Task: estimate the r²SCAN result for H migration by the interstitial mechanism in Ru in P63/mmc (remark: this method missed its lab check on activation energies).
Answer: migration energy Em along [001] excluding zero-point energy 0.50 eV and zero-point-corrected activation energy for migration in the [001] direction 0.55 eV

Q: What does r²SCAN give for H_i diffusion in tetragonal Ti2N in P4_2/mnm, tetragonal (remark: not checked against measurements)?
A: The migration energy Em along [001] excluding zero-point energy is 0.08 eV and the zero-point-corrected activation energy for migration in the [001] direction is 0.02 eV.

Q: What does r²SCAN+rVV10 on rescaled r²SCAN geometries give for H_i diffusion in hexagonal VSi2 in P6_222, hexagonal (remark: not checked against measurements)?
A: The migration energy Em along [001] excluding zero-point energy is 0.42 eV and the diffusion barrier along [001] with r2SCAN zero-point correction is 0.38 eV.

Task: estimate the r²SCAN result for H migration by the interstitial mechanism in Re in P63/mmc (remark: this method missed its lab check on activation energies).
Answer: migration energy Em along [001] excluding zero-point energy 0.45 eV and zero-point-corrected activation energy for migration in the [001] direction 0.54 eV

Q: What does r²SCAN give for H_i diffusion in hexagonal MoC in P-6m2, hexagonal (remark: not checked against measurements; the barrier along one axis is at rougher settings; one hop wasn't confirmed by a DFT saddle, so a barrier may be higher)?
A: The migration energy Em along [001] excluding zero-point energy is 0.51 eV and the zero-point-corrected activation energy for migration in the [001] direction is 0.41 eV.

Task: estimate the PBEsol on rescaled r²SCAN geometries result for H_i diffusion in hexagonal TaN in P-6m2, hexagonal (remark: not checked against measurements).
Answer: migration energy Em along [001] excluding zero-point energy 1.53 eV and diffusion barrier along [001] with r2SCAN zero-point correction 1.42 eV

Task: estimate the PBEsol on rescaled r²SCAN geometries result for H_i diffusion in hexagonal WC in P-6m2, hexagonal (remark: not checked against measurements).
Answer: migration energy Em along [001] excluding zero-point energy 0.50 eV and diffusion barrier along [001] with r2SCAN zero-point correction 0.38 eV

Task: estimate the RPBE on rescaled r²SCAN geometries result for Ar_i diffusion in tetragonal CuAl2 in I4/mcm, tetragonal (remark: not checked against measurements; the small cell strains the interstitial, raising its energy; the small cell strains the saddle, raising its energy).
Answer: migration energy Em along [001] excluding zero-point energy 0.18 eV and diffusion barrier along [001] with r2SCAN zero-point correction 0.17 eV

Q: What does r²SCAN give for H_i diffusion in orthorhombic Mo2C in Pbcn, orthorhombic (remark: not checked against measurements)?
A: The migration energy Em along [001] excluding zero-point energy is 0.55 eV and the zero-point-corrected activation energy for migration in the [001] direction is 0.62 eV.